compound; symmetry; system; method; remark; result; expt.
CaCd2ZnO4; Amm2; -; r²SCAN+D4; doubtful: it includes the strain energy of another functional's geometry; ΔEf -1.74 eV atom⁻¹; -
Li2FeTe2; P-4m2; -; PET-OMat-S (machine-learned potential); not the ground state; "C44 8.95 GPa; Poisson's ratio (Voigt–Reuss–Hill average) 0.296; aggregate compressional wave velocity VP 3.100 km s⁻¹; transverse sound velocity vt of the polycrystalline aggregate 1.667 km s⁻¹; elastic Debye temperature θD 187.4 K"; -
CuPt-ordered InAlP2; R3m; -4.5% biaxial strain in the (0001) plane; GGA-PBE; -; "length of lattice vector a 3.868 Å; c-axis lattice parameter 20.40 Å; mass density 3.841 g/cc; mean distance to the closest neighbouring atom 2.393 Å; minimum first-shell distance around P 2.360 Å; longest P–neighbour distance in the first coordination sphere 2.562 Å"; -
rock salt titanium nitride; Fm-3m; biaxial ε∥ = -1.5%, (001) plane; GFN1-xTB (tight binding); -; lowest q = 0 optical phonon frequency ν_opt (minus sign if imaginary) 247.2 1/cm; -
trigonal CGe7Pb2Si6; P3m1; at 0.5 gigapascals; r²SCAN; -; volume per atom 21.9 Å³/atom; -
1T-titanium ditelluride; P-3m1; biaxial ε∥ = +3%, (0001) plane; PBE+D3(BJ); -; "length of lattice vector a 3.809 Å; c-axis lattice parameter 6.257 Å; mass density 6.400 g/cc; mean distance to the closest neighbouring atom 2.769 Å; minimum first-shell distance around Te 2.769 Å; longest Te–neighbour distance in the first coordination sphere 2.769 Å"; "unstrained TiTe2 (P-3m1): density 6.28 g/cm³; unstrained TiTe2 (hexagonal, P-3m1): a = 3.782, c = 6.552 Å"
orthorhombic magnesium nickel hydride (Mg2NiH4); Cmmm; -; GGA-PBEsol; -; "length of lattice vector a 6.126 Å; cell parameter along the b axis 6.361 Å; c-axis lattice parameter 6.484 Å; mass density 2.927 g/cc; mean distance to the closest neighbouring atom 1.727 Å"; Mg2NiH4 (C2/c): density 2.685 g/cm³
orthorhombic HgLaNiSi; Cmmm; -; GGA-PBE; -; longest Si–neighbour distance in the first coordination sphere 2.493 Å; -
tetragonal Al2MgS2Se2; I4_1md; biaxial ε∥ = +1.2%, (001) plane; GGA-PBEsol; -; "length of lattice vector a 7.461 Å; c-axis lattice parameter 10.31 Å; mass density 3.477 g/cc; mean distance to the closest neighbouring atom 2.465 Å; minimum first-shell distance around Mg 2.435 Å; longest Mg–neighbour distance in the first coordination sphere 2.535 Å"; -
IrPt3Al4; Pm; -; GGA-PBEsol; -; average distance from the Al site to its 8 nearest neighbors 2.684 Å; -
LiMgHBr2; P2/m; -; PBEsol0; -; theoretical minimum direct energy gap 5.925 eV; -
Pb3Sn2Se2Te3; I4mm; +3% uniaxial strain along [110]; GGA-PBE; doubtful: the gap is so narrow that the bands may be inverted; directionally averaged hole effective mass (harmonic mean) 0.178 m_e; -